First-principles data

compound; space group; system; functional; remark; defect formation enthalpy ΔHf [eV]
AsCl6K2Tl; R3, rhombohedral; neutral Tl on the K site (TlK) (site 1 of 2), 30-atom cell, from the pure elements; vdW-DF2; doubtful: it includes the strain energy of another functional's geometry; 2.0